DFT results

Fe₄ZrP₂ (P4₂/mnm) was studied in r2SCAN, where its highest phonon frequency equals 432 cm-1, its mean phonon frequency equals 228 cm-1, its Debye temperature of the mean phonon frequency equals 437 K, its widest phonon gap equals 12 cm-1, its zero point energy equals 42.4 meV/atom and its isochoric specific heat at 298 K equals 0.414 J/(g K).

SnCo₄Se₈ (F4̄3m) was studied in r2SCAN, where its highest phonon frequency equals 293 cm-1, its mean phonon frequency equals 184 cm-1, its Debye temperature of the mean phonon frequency equals 353 K, its widest phonon gap equals 12 cm-1, its zero point energy equals 34.3 meV/atom and its isochoric specific heat at 298 K equals 0.305 J/(g K).

MgRb₃H₅ (I4/mcm) was studied in r2SCAN, where its highest phonon frequency equals 1372 cm-1, its mean phonon frequency equals 440 cm-1, its Debye temperature of the mean phonon frequency equals 845 K, its widest phonon gap equals 479 cm-1, its zero point energy equals 81.9 meV/atom and its isochoric specific heat at 298 K equals 0.546 J/(g K).

Within r2SCAN, ZrMg₄N₄ (P1̄) is found to have a highest phonon frequency of 776 cm-1, a highest longitudinal phonon frequency at gamma of 776 cm-1, a mean phonon frequency of 376 cm-1, a Debye temperature of the mean phonon frequency of 722 K, a widest phonon gap of 12 cm-1 and a zero point energy of 70.0 meV/atom.

Within r2SCAN+U+rVV10, vanadium trichloride (P1̄) is found to have a highest phonon frequency of 393 cm-1, a highest longitudinal phonon frequency at gamma of 393 cm-1, a mean phonon frequency of 207 cm-1, a Debye temperature of the mean phonon frequency of 396 K, a widest phonon gap of 15 cm-1 and a zero point energy of 38.4 meV/atom.

Within r2SCAN+rVV10, Al₂EuSe₄ (Cccm) is found to have a highest phonon frequency of 445 cm-1, a mean phonon frequency of 182 cm-1, a Debye temperature of the mean phonon frequency of 350 K, a widest phonon gap of 80 cm-1, a zero point energy of 33.9 meV/atom and an isochoric specific heat at 298 K of 0.307 J/(g K).

AlTa₄C₃ MAX phase was studied in r2SCAN, where its highest phonon frequency equals 690 cm-1, its mean phonon frequency equals 343 cm-1, its Debye temperature of the mean phonon frequency equals 657 K, its widest phonon gap equals 207 cm-1, its zero point energy equals 63.7 meV/atom and its isochoric specific heat at 298 K equals 0.195 J/(g K).

Within r2SCAN+rVV10, AgYBaTe₂Se (Cmcm) is found to have a highest phonon frequency of 192 cm-1, a highest longitudinal phonon frequency at gamma of 192 cm-1, a mean phonon frequency of 104 cm-1, a Debye temperature of the mean phonon frequency of 199 K, a widest phonon gap of 0 cm-1 and a zero point energy of 19.3 meV/atom.